DFT results

DFT-r2SCAN predicts that Pb7GeO8 (Cm) (remark: doubtful) has a hole conductivity effective mass (directional harmonic mean) of 4.262 m_0.
DFT-r2SCAN predicts that PtHfGe2 (Pmn21) (under biaxial strain of +2% in the (001) plane) has an a of 3.880 Å, a unit-cell parameter b of 5.917 Å, a c lattice constant of 6.327 Å, a density of 11.86 g/cm3, an average nearest-neighbour interatomic distance of 2.626 Å and a distance from germanium to the closest atom in its first coordination shell of 2.579 Å.